## bare Cu(111) surface relative to amorphous HfO2 with 6.7 OH nm⁻², initial uptake of HfI4 after the inhibitor (dimethylamino)trimethylsilane (100 Pa; a layer with a one-molecule gap in each cell wherever it stays), precursor at 10 Pa
transition-state theory on optB88-vdW//r2SCAN+rVV10 (no better than guessing on published processes) results
remark: r2SCAN+rVV10 missed its lab check on sticking probabilities; first steps on ideal surfaces, not a film's selectivity; one patch of a glass that a learned potential made; this approach missed its lab check on selectivity; uptake on Cu(111) may be too high; uptake on HfO2 is rough
log10 of the Cu(111)/HfO2 uptake rate ratio at 150 °C: 0.1
log10 of the Cu(111)/HfO2 uptake rate ratio at 250 °C: 0.8